DFT results

formula  case  functional  remark  average ICOHP of the Br-Ir bonds for added Br coordinated to 2 Ir [eV]  mean ICOBI per Br–Ir bond, added Br with 2 Ir neighbors
initially bare Ir(100), after adsorbing 6.8 Br per nm²  1.18 nm² cell  r2SCAN+rVV10  from a provisional projection  -2.26  0.36